Formula & Space group & System & Method & Remark & Result \\
\hline
zinc indium gallium oxide ZnInGaO$_{4}$ & R3m, No. 160 & Co substituting for In, ordered cell, neutral defect density 1e20 cm⁻³ & PBEsol (partly with r2SCAN force constants) + T-matrix and Boltzmann transport & the same calculation in r2SCAN missed its lab check; the real, disordered material conducts heat much less well & average defect scattering rate of 0.5 THz phonons from the force-constant difference alone 0.0056 ns⁻¹; average defect scattering rate of 1 THz phonons from the force-constant difference alone 0.091 ns⁻¹; average defect scattering rate of 1.5 THz phonons from the force-constant difference alone 0.50 ns⁻¹; average defect scattering rate of 2 THz phonons from the force-constant difference alone 1.7 ns⁻¹; average defect scattering rate of 3 THz phonons from the force-constant difference alone 17 ns⁻¹; average defect scattering rate of 4 THz phonons from the force-constant difference alone 41 ns⁻¹ \\
gas-phase dissociative electron attachment e⁻ + TiMeCl3 → TiMeCl2⁻ + Cl & - & - & B2GP-PLYP-D3(BJ)//ωB97X-D3(BJ) & not checked against measurements & thermodynamic threshold energy at 0 K 2.86 eV \\
rutile phase of TiO$_{2}$ & - & (100) film at -0.5% biaxial strain, space group Pnnm, the ideal rutile cell's axes, single domain at 0 K and fixed strain & LDA & the same calculation in r2SCAN+rVV10 missed its lab check; undoped rutile TiO2 comes out much too soft & cross-plane relative permittivity ε$_{r}$ from the D–E chord between ±1 MV/cm 170; field-induced polarization perpendicular to the film at 1 MV/cm 15.00 μC/cm2; ESD (1 MV/cm, field normal to film) 7.07 J/cm³ \\
CH$_{3}$CH$_{2}$O adsorbed on CO-precovered Rh(111) with 9.9 CO per nm² & - & in-plane cell area 1.01 nm² & rev-vdW-DF2 & - & shortest adsorbate-to-substrate O–Rh bond distance 2.08 Å; C–H bond distance in the adsorbate 1.10 Å; carbon–carbon bond length in the adsorbate 1.51 Å; C–O bond distance in the adsorbate 1.47 Å \\
antiparallel bilayer of WSi2N4 in AbBcBbA BaAcAaB stacking & - & stacking notation starts at the bottom, capitals mark anions & HSE06 on r2SCAN+rVV10 geometries & not checked against measurements & computed band gap 2.69 eV \\
amorphous In-Zn-O with In:Zn = 1:5 & - & O atom (bonded to 4 Zn; 3.52 Å from the defect) at interstitial H (charge -1; as a hydroxyl; nearest metals Zn at 2.4 Å, Zn at 2.4 Å, Zn at 2.6 Å, Zn at 2.8 Å and Zn at 2.9 Å) & r²SCAN & such values missed their lab check; a learned potential made the glass; it may ionize in a larger cell; metals trap two of the electrons, and in HSE06 such forms are almost never as stable as charge +1; includes a lasting rearrangement of the glass & ¹⁷O quadrupole coupling constant (C_Q) 0.81 MHz; quadrupolar asymmetry parameter η$_{Q}$ 0.75 \\
dissociative electron capture by gaseous AsO(OH) to give As(OH) + O⁻ & - & - & B2GP-PLYP-D3(BJ)//ωB97X-D3(BJ) & not checked against measurements & thermodynamic threshold energy at 0 K 4.23 eV \\
clean Cu(111) surface & - & one impact of a neutral 15 eV Ar atom, incident along the normal, aimed at a point 0.1 Å from the middle of the widest gap between the top atoms, on a line that passes 1.36 Å from Cu at the top and 1.47 Å from Cu at the top, slab at 0 K, at the moment of the greatest force on the projectile & r2SCAN+rVV10 on r2SCAN geometries & not checked against measurements; one trajectory, not a mean & potential energy relative to the slab at rest and the projectile at infinity 9.07 eV \\
clean Mo(110) surface & - & reaction Ru(tmm)(CO)3 → Ru(tmm)(CO)2* + CO* (Ru(tmm)(CO)3 = tricarbonyl(trimethylenemethane)ruthenium) at a full inhibitor layer of acetic acid (bound by AcOH → C2H3O* + O* + ½ H2; 3.9 per nm²), less one molecule per cell,, 1.54 nm² periodic slab, gas held at 10 Pa & transition-state theory on optB88-vdW//r2SCAN+rVV10 & not checked against measurements; from a constrained structure, not a true saddle; the inhibitors move aside, over an unknown barrier; the top may be a constrained point on the way into the layer; with estimated vibrations & base-10 logarithm of the unimolecular rate constant from the adsorbed state in s⁻¹ at 250 °C -0.9 \\
methylated a-SiO$_{2}$ representing SiOCH, with surface densities of 2.8 nm⁻² for Si-CH$_{3}$ and 1.4 nm⁻² for OH & - & reaction OH* + HexSH → C6H13S* + H2O (HexSH = hexanethiol), A = 1.45 nm² per cell & optB88-vdW//r2SCAN+rVV10 & not checked against measurements; one patch of a glass that a learned potential made; the slab may have a lower form & ΔE$_{r}$ for forming the adsorbed products from the non-interacting reactants -0.28 eV; reaction energy between isolated reactants and isolated products 0.12 eV; ΔE$_{des}$ (gaseous product) 0.40 eV \\
third transition state in the aqueous cleavage of the Si-O bond of Si(OH)F2-OSi(OH)3 (a cluster model of SiO2) by acid hydrolysis with H3O⁺ & - & 3 further explicit waters, etchant at 1 mol/L, associative path; at this point: H transfer & B3LYP-D4/C-PCM & - & length of the Si–O bond to the leaving group 1.934 Å; magnitude of the imaginary wavenumber 305 cm^-1 \\
amorphous Ga$_{2}$O$_{3}$ & - & O atom (bonded to 3 Ga; 2.19 Å from the defect) at an O vacancy holding one H (charge -1; as H on metal; the missing O was bonded to 3 Ga; nearest metals Ga at 1.1 Å, Ga at 1.6 Å, Ga at 2.5 Å, Ga at 3.1 Å and Ga at 3.4 Å) & HSE06 on r2SCAN geometries & such values missed their lab check; a learned potential made the glass; metals trap two of the electrons, and in HSE06 such forms are almost never as stable as charge +1 & ¹⁷O quadrupole coupling constant (C_Q) 6.90 MHz \\